Simulation summary

| formula | space group | system | method | work function Φ [eV] |
|---|---|---|---|---|
| Ti4Mo3Co | No. 166 | (11-23) surface plane | r2SCAN | 4.0 |